First-principles data

gaseous SnMe3(OMe), name: methoxotrimethyltin by PBE0-D3(BJ)//ωB97X-D3(BJ) (remark: not checked against measurements; the ion is at best metastable) → EA (adiabatic) -0.31 eV, anion vertical electron detachment energy (VEDE) 1.28 eV
gaseous SnCl(CO), name: carbonylchlorotin by ωB97M-V//ωB97X-D3(BJ) (remark: not checked against measurements) → EA (adiabatic) 1.34 eV
gaseous Fe(dmbd), name: (2,3-dimethylbutadiene)iron by B2GP-PLYP-D3(BJ)//ωB97X-D3(BJ) (remark: not checked against measurements; a ground state's spin is unsure; the ion may have a lower form) → EA (adiabatic) 0.55 eV
gaseous Si(iBu)F2, name: difluoro(isobutyl)silicon by B2GP-PLYP-D3(BJ)//ωB97X-D3(BJ) → EA (adiabatic) 1.59 eV
gaseous ZnMe(OH), name: hydroxo(methyl)zinc by PBE0-D3(BJ)//ωB97X-D3(BJ) (remark: not checked against measurements; more diffuse functions might bind the anion more; the ion is at best metastable) → EA (adiabatic) -0.12 eV, anion vertical electron detachment energy (VEDE) 0.18 eV
gaseous TeF, name: tellurium monofluoride by B2GP-PLYP-D3(BJ)//ωB97X-D3(BJ) → EA (adiabatic) 2.07 eV
gaseous CH3OC(O)CCH2 by ωB97M-V//ωB97X-D3(BJ) (remark: not checked against measurements) → EA (adiabatic) 1.73 eV
gaseous NbI, name: niobium monoiodide by ωB97M-V//ωB97X-D3(BJ) (remark: not checked against measurements; a ground state's spin is unsure) → EA (adiabatic) 1.26 eV
gaseous SiEtF2, name: ethyldifluorosilicon by r²SCAN-D4//ωB97X-D3(BJ) (remark: this method's mean absolute error is over its lab check's limit) → EA (adiabatic) 1.40 eV
gaseous RhI, name: rhodium monoiodide by PBE0-D3(BJ)//ωB97X-D3(BJ) (remark: not checked against measurements) → EA (adiabatic) 1.57 eV
gaseous Ni(O2CH), name: (formato)nickel by ωB97M-V//ωB97X-D3(BJ) (remark: not checked against measurements; a ground state's spin is unsure) → EA (adiabatic) 0.80 eV, anion vertical electron detachment energy (VEDE) 1.24 eV
gaseous Ni(MeCp), name: (methylcyclopentadienyl)nickel by PBE0-D3(BJ)//ωB97X-D3(BJ) (remark: not checked against measurements; a ground state's spin is unsure) → EA (adiabatic) 0.75 eV, anion vertical electron detachment energy (VEDE) 0.89 eV
gaseous SiHFBr2, name: dibromofluorosilane by B2GP-PLYP-D3(BJ)//ωB97X-D3(BJ) (remark: not checked against measurements) → EA (adiabatic) 0.65 eV, anion vertical electron detachment energy (VEDE) 2.65 eV
gaseous NCO, name: the neutral radical of the isocyanato ligand by PBE0-D3(BJ)//ωB97X-D3(BJ) (remark: this method's mean absolute error is over its lab check's limit) → EA (adiabatic) 3.41 eV
gaseous 1,3,5-C6H3F3, name: 1,3,5-trifluorobenzene by ωB97M-V//ωB97X-D3(BJ) (remark: the ion is at best metastable) → EA (adiabatic) -0.59 eV
gaseous Ru(NMe2)2, name: bis(dimethylamido)ruthenium by ωB97M-V//ωB97X-D3(BJ) (remark: not checked against measurements; a ground state's spin is unsure) → EA (adiabatic) 0.98 eV, anion vertical electron detachment energy (VEDE) 1.26 eV
gaseous HCOCl, name: formyl chloride by PBE0-D3(BJ)//ωB97X-D3(BJ) (remark: not checked against measurements) → AEA to a weakly bound anionic complex of fragments 0.60 eV, E(neutral) − E(anion) at the optimised anion geometry (weakly bound fragments) 3.25 eV
gaseous SiH2(NHMe2), name: (dimethylamine)dihydridosilicon by CCSD(T)//ωB97X-D3(BJ) (remark: not checked against measurements; the ion is at best metastable; a dipole-bound anion wouldn't show in this basis) → AEA to a weakly bound anionic complex of fragments -0.01 eV
gaseous C2H2N3 (SMILES C1=NC=N[N]1) by ωB97M-V//ωB97X-D3(BJ) (remark: not checked against measurements) → EA (adiabatic) 3.32 eV
gaseous BuPO3H2, name: butylphosphonic acid by r²SCAN-D4//ωB97X-D3(BJ) (remark: not checked against measurements; more diffuse functions might bind the anion more; the ion is at best metastable) → EA (adiabatic) -0.13 eV, anion vertical electron detachment energy (VEDE) 0.25 eV
gaseous TaH2F2, name: difluorodihydridotantalum by r²SCAN-D4//ωB97X-D3(BJ) (remark: not checked against measurements; a ground state's spin is unsure) → EA (adiabatic) 0.60 eV, anion vertical electron detachment energy (VEDE) 1.15 eV
gaseous Ni(C2Me2)(CO)3, name: (2-butyne)tricarbonylnickel by r²SCAN-D4//ωB97X-D3(BJ) (remark: not checked against measurements) → AEA to a weakly bound anionic complex of fragments 0.83 eV, E(neutral) − E(anion) at the optimised anion geometry (weakly bound fragments) 1.53 eV
gaseous IrOCl3, name: trichlorooxoiridium by PBE0-D3(BJ)//ωB97X-D3(BJ) (remark: not checked against measurements; a ground state's spin is unsure) → EA (adiabatic) 3.67 eV
gaseous StBu, name: tert-butanethiyl radical by B2GP-PLYP-D3(BJ)//ωB97X-D3(BJ) → EA (adiabatic) 1.97 eV
gaseous Ru(OH)3, name: trihydroxoruthenium by ωB97M-V//ωB97X-D3(BJ) (remark: not checked against measurements; a ground state's spin is unsure) → EA (adiabatic) 1.37 eV, anion vertical electron detachment energy (VEDE) 1.45 eV
gaseous c-C4H2F6, name: 1,1,2,2,3,3-hexafluorocyclobutane by B2GP-PLYP-D3(BJ)//ωB97X-D3(BJ) (remark: not checked against measurements; the ion is at best metastable) → AEA (highly stretched anion) -0.29 eV, vertical electron detachment energy of the strongly stretched anion 2.63 eV
gaseous Zr(NEtMe)3, name: tris(ethylmethylamido)zirconium by ωB97M-V//ωB97X-D3(BJ) (remark: not checked against measurements; more diffuse functions might bind the anion more) → EA (adiabatic) 0.10 eV, anion vertical electron detachment energy (VEDE) 0.12 eV
gaseous SiH2ClBr, name: bromochlorosilane by r²SCAN-D4//ωB97X-D3(BJ) (remark: not checked against measurements) → EA (adiabatic) 0.70 eV, anion vertical electron detachment energy (VEDE) 2.64 eV
gaseous SnH(py), name: hydrido(pyridine)tin by ωB97M-V//ωB97X-D3(BJ) (remark: not checked against measurements; a ground state's spin is unsure; spin-contaminated) → EA (adiabatic) 0.66 eV
gaseous TaO(OH)3, name: trihydroxooxotantalum by ωB97M-V//ωB97X-D3(BJ) (remark: not checked against measurements; the ion is at best metastable) → EA (adiabatic) -0.23 eV, anion vertical electron detachment energy (VEDE) 1.27 eV
gaseous CrO2Me2, name: dimethyldioxochromium by CCSD(T)//ωB97X-D3(BJ) (remark: not checked against measurements) → EA (adiabatic) 2.42 eV
gaseous CH3CHF, name: 1-fluoroethyl radical by PBE0-D3(BJ)//ωB97X-D3(BJ) (remark: this method's mean absolute error is over its lab check's limit) → EA (adiabatic) -0.13 eV